First-principles data

formula & symmetry & case & method & remark & result \\
\hline
CdAlSbSe & R3m & Ga substituting for Al, 25% Ga & HSE & - & theoretical widest DOS gap near the Fermi level E_F 1.157 eV; theoretical energy separation between the highest filled and lowest empty states 1.157 eV \\
(110) PdTl₂Cl₆ surface & Fm3̄m & 13.7 Å thick film & HSE & - & conduction band minimum below the vacuum level 5.65 eV \\
IrPdSi & F4̄3m & neutral Ir antisite on the Si site, vs. pure elements, 48 atoms/cell & MACE-MPA-0 (machine-learned potential) & - & formation energy E_f 4.00 eV \\
Mg₃PdAl₃Sn₂ & P6̄2m & - & MACE-MPA-0 (machine-learned potential) & - & ΔE_f -0.27 eV/atom \\
NbSe₂ & P6₃/mmc & S substitutional on Se (site 2 of 2), 1-in-32 replacement & GFN1-xTB (tight binding) & doubtful: it relaxed to a cell whose proportions differ from the given one's by over 8% & density of states within about 0.4 eV of the Fermi energy 0.983 states/eV per atom \\
Al₆C₃N₂ & R3̄m & Se substitutional on N, 1-in-8 replacement & r²SCAN & - & energy of substitution 3.36 eV \\
Au₄Cu & I4/mmm & neutral Au vacancy defect (next to 12 Au), supercell of 25 atoms, under gold-rich conditions & r2SCAN+SOC & doubtful: it includes the strain energy of another functional's geometry & formation energy E_f 0.50 eV \\
CoTe & P4/nmm & - & r2SCAN+rVV10 & - & density of states within about 0.2 eV of the Fermi energy 0.850 states/eV per atom; mean magnitude of the group velocity on the Fermi surface 3.370 10⁵ m/s \\